Computed values

compound	space group	theory	line resistivity at 8 nm linewidth and 300 K (square cross-section) [μΩ-cm]
ε-ZrH2	I4/mmm	DFT (PBEsol)	33.1
orthorhombic RhV	Cmmm, No. 65	DFT (PBEsol)	26.2
NbTc2Ge	Fm-3m	DFT (PBEsol)	25.9
hexagonal CuScSiH	P-6m2, No. 187	DFT (PBEsol)	18.0
fluorite-type LaH2	Fm-3m	DFT (PBEsol)	31.9
YBe2Al2	I4/mmm	DFT (PBEsol)	27.5
tetragonal HgHf2	I4/mmm, No. 139	DFT (PBEsol)	63.7
tetragonal Al5Pt	I4/mcm, No. 140	DFT (PBEsol)	17.2
tetragonal Ni2LaGeP	I4mm, No. 107	DFT (PBEsol)	22.1
tetragonal InHgMg4	P4/mmm, No. 123	DFT (PBEsol)	13.6
tetragonal Pd2Ca2H	P4/mmm, No. 123	DFT (PBEsol)	15.4
Nb2MoOs	Fm-3m	DFT (PBEsol)	27.6
hexagonal PtRaSb	P-6m2, No. 187	DFT (PBEsol)	54.0
ThCr2Si2-type Co2SrSi2	I4/mmm, No. 139	DFT (PBEsol)	26.4
hexagonal Ni2SbTe	P-6m2, No. 187	DFT (PBEsol)	25.0
LiNi4Sn5	P-6m2	DFT (PBEsol)	13.4
tetragonal ZnPd5Se	P4/mmm, No. 123	DFT (PBEsol)	45.2
PdPtCu2	P-6m2	DFT (PBEsol)	7.9
cubic GaPtLi2	F-43m, No. 216	DFT (PBEsol)	21.0
orthorhombic Ga2PdTh	Cmcm, No. 63	DFT (PBEsol)	40.1
rhombohedral AlPdO2	R-3m, No. 166	DFT (PBEsol)	10.8
cubic IrNaH3	Pm-3m, No. 221	DFT (PBEsol)	4.1
hexagonal Sc2NCl	P63/mmc, No. 194	DFT (PBEsol)	34.4
rhombohedral Lu2GeTe	R-3m, No. 166	DFT (PBEsol)	79.8
rhombohedral Cu4KRbSi2	R-3m, No. 166	DFT (PBEsol)	19.5
Sc2OsAg2	I4/mmm	DFT (PBEsol)	16.8
hexagonal AuHf2C	P63/mmc, No. 194	DFT (PBEsol)	38.8
YbZnAlH	P4/nmm	DFT (PBEsol)	20.7
orthorhombic Ga3RhLa	Cmcm, No. 63	DFT (PBEsol)	50.9
hexagonal Au2Th	P6/mmm, No. 191	DFT (PBEsol)	25.7
tetragonal AlNa2Si	P4/nmm, No. 129	DFT (PBEsol)	35.0
ThS	Fm-3m	DFT (PBEsol)	16.3